Simulation summary

## WS2 (space group R3m)
GFN1-xTB (tight binding) results
energy relative to the trigonal prismatic (2H) structure: -1.11 meV/atom

## trigonal rhenium ditelluride (space group P3̄m1)
MACE-MPA-0 (machine-learned potential) results
remark: doubtful: it includes the strain energy of another functional's geometry
energy relative to the trigonal prismatic (2H) structure: 60.71 meV/atom

## 1T-tantalum disulphide (space group P3̄m1)
LDA results
remark: doubtful: it includes the strain energy of another functional's geometry
energy relative to the trigonal prismatic (2H) structure: 23.21 meV/atom

## 6R-TaSe2 (space group R3m), started as R3m (form 2)
LDA results
remark: doubtful: it includes the strain energy of another functional's geometry
energy relative to the trigonal prismatic (2H) structure: -7.86 meV/atom